Computed values

CdSrRb2Sb2 in P-4m2; PBEsol; reciprocal of the direction-averaged inverse hole effective mass: 0.714 m0